## PtSO [R3m], on the lattice of NiSO
PBE+D3(BJ) results
remark: doubtful
static permittivity: 18

## In3Al5N8 [Pm]
DFT (PBEsol) results
static permittivity: 10

## ordered Mg0.5Zn0.5S0.25Se0.75 [P3m1], (0001)-plane biaxial strain: +0.5%
DFT (PBEsol) results
static permittivity: 9

## SrBiSbO6 [P312], at 15 GPa
DFT (PBEsol) results
static permittivity: 12

## CdZnCl4 [C2/m]
PBE+D3(BJ) results
static permittivity: 9

## TlSbO2 [P4mm], (001)-plane biaxial strain: -0.75%
PBE+D3(BJ) results
static permittivity: 18

## hafnium germanate [Cmmm], (010)-plane biaxial strain: -0.8%
DFT (PBEsol) results
static permittivity: 20

## ordered Mg0.5Zn0.5O [C2/m], uniaxially strained by +2% along [010]
r2SCAN meta-GGA results
static permittivity: 17

## rock-salt rubidium chloride [Fm-3m]
r2SCAN+D4 results
static permittivity: 5
experimental value: static permittivity = 5.2 (NaCl type)

## alpha-LiH2N [I-4], -4.5% biaxial strain in the (110) plane
r2SCAN meta-GGA results
static permittivity: 6

## sapphire (alumina), (0001)-plane biaxial strain: -1.2%
DFT (PBE) results
static permittivity: 10
experimental value: unstrained Al2O3 (α, R-3c): static permittivity = 10 (ceramic)

## zinc-blende aluminum arsenide, (001)-plane biaxial strain: -2%
DFT (PBE) results
static permittivity: 11
experimental value: unstrained AlAs (zincblende, F-43m): static permittivity = 10.1 (298 K)